Computed values

## PtIrVNb (Pmmm, no. 47)
r2SCAN meta-GGA results
net magnetic moment μ: 0.00 μB/atom

## U3PaRb3Se8 (R-3m, no. 166)
r2SCAN+rVV10 results
net magnetic moment μ: 0.67 μB/atom

## Gd4RuCd (F-43m)
r2SCAN meta-GGA results
net magnetic moment μ: 5.03 μB/atom

## TiCoBi2O6 (R3, no. 146)
r2SCAN+U results
net magnetic moment μ: 0.00 μB/atom

## Co5FeSc6 (Immm, no. 71)
r2SCAN meta-GGA results
net magnetic moment μ: 0.00 μB/atom

## Ni7UO16B4 (Pnnm, no. 58)
r2SCAN+U results
net magnetic moment μ: 0.00 μB/atom

## UTcS3 (Pnma)
r2SCAN meta-GGA results
net magnetic moment μ: 0.20 μB/atom

## Sr4AgZn2 (I4/mmm)
r2SCAN meta-GGA results
net magnetic moment μ: 0.00 μB/atom